Simulation summary

When Tl$_{2}$NpBr$_{6}$ (space group P-31m) is calculated with r2SCAN+rVV10, the mean Bader charge (Tl) is 0.70 e, the mean Bader charge (Np) is 2.13 e and the mean Bader charge (Br) is -0.59 e.
When C$_{6}$H$_{6}$BNO$_{4}$ (space group P2$_{1}$/c) is calculated with r2SCAN+rVV10 shifted to the HSE06 gap, the refractive index at 589 nm (at 30° from a) is 1.64, the refractive index at 589 nm (along b) is 1.87 and the refractive index at 589 nm (at 42° from c) is 2.06.